LDA run on HfTaSi2O8 (C2/m) (remark: doubtful: it includes the strain energy of another functional's geometry) finished: formation energy per atom = -3.1 eV/atom
LDA run on cubic perovskite cesium thallium trichloride (Fm-3m) finished: formation energy per atom = -1.5 eV/atom
TPSS run on BiSbS3, 2D slab (remark: doubtful: it includes the strain energy of another functional's geometry) finished: formation energy per atom = -0.3 eV/atom
rVV10 run on GaB2Sb2P (Amm2) finished: formation energy per atom = 0.4 eV/atom
SCAN run on Hg4SSe3 (P3m1) finished: formation energy per atom = -0.2 eV/atom
TPSS run on lanthanum lead tin oxide (La2PbSnO6) (P4/mmm) (remark: doubtful: it includes the strain energy of another functional's geometry) finished: formation energy per atom = -1.9 eV/atom
SevenNet-l3i5 (machine-learned potential) run on intermetallic LiY6Ag (P-6m2) finished: formation energy per atom = 0.1 eV/atom
PBE+U run on indium cobalt oxide (InCoO2) (P4_12_12) finished: formation energy per atom = -1.3 eV/atom